Computed values

In2Al3P2Sb3 (R3m)
functional: r2SCAN meta-GGA
ΔHf: -0.29 eV/atom

CaTcF6 (P312)
functional: GAM
ΔHf: -2.66 eV/atom

MoW2S4Se2 (P-3m1)
functional: r²SCAN+rVV10
ΔHf: -0.58 eV/atom

Mo3Co2Ni (P-6m2)
functional: vdW-DF-C09
remark: doubtful: it includes the strain energy of another functional's geometry
ΔHf: 0.16 eV/atom

Co2Cu7 (P-31m)
functional: mBEEF
remark: doubtful: it includes the strain energy of another functional's geometry
ΔHf: 0.06 eV/atom

Pd2Cu7Sn3 (Imm2)
functional: optB86b-vdW
remark: doubtful: it includes the strain energy of another functional's geometry
ΔHf: -0.13 eV/atom

COSe (R3m)
functional: r²SCAN+D3(BJ)
ΔHf: -0.37 eV/atom

Ta2MoGe2Si4 (C222)
functional: PET-OMat-S (machine-learned potential)
ΔHf: -0.35 eV/atom

Ba3CaO4 (Cmmm)
functional: DFT-LDA
ΔHf: -2.87 eV/atom

Ag2CdGeTe4 (I-42m)
functional: PET-OMAD-S (machine-learned potential)
ΔHf: -0.10 eV/atom

Lu6PdIn2 (P-62m)
functional: r²SCAN-L
remark: doubtful: it includes the strain energy of another functional's geometry
ΔHf: -0.43 eV/atom

SrZn2Te3 (P-3m1)
functional: DFT (PBEsol)
ΔHf: -0.58 eV/atom

Hf6Sb2As (P-62m)
functional: r2SCAN meta-GGA
ΔHf: -0.62 eV/atom

Mn4FeRu3Ni4In4 (P-43m)
functional: BEEF-vdW
remark: doubtful: it includes the strain energy of another functional's geometry
ΔHf: 0.03 eV/atom

HfCo4Ge6 (I-42m)
functional: BLYP
remark: doubtful: it includes the strain energy of another functional's geometry
ΔHf: -0.02 eV/atom

TaSn2 (P6222)
functional: PET-OMAD-S (machine-learned potential)
ΔHf: 0.01 eV/atom